First-principles data

Calculations on an isolated neutral Ge–Tl atom pair (screened-to-unscreened ratio of the internuclear potential, for the lowest state found) with scalar-relativistic r2SCAN (remark: not checked against measurements) yield a screening function (0.35 Å apart) of 0.0839, a screening function (0.4 Å apart) of 0.0661, a screening function (0.45 Å apart) of 0.0526, a screening function (0.5 Å apart) of 0.0417, a screening function (0.6 Å apart) of 0.0264 and a screening function (0.7 Å apart) of 0.0175.